Simulation summary

Calculations on a substitutional silicon impurity at the oxygen site in tetragonal ZrO2 with hybrid DFT (HSE06) (remark: this charge state isn't settled) yield a distance from the Si atom to its nearest neighbour, Zr (charge -4) of 2.42 Å and a displacement of the Si atom from the lattice site (charge -4) of 0.69 Å.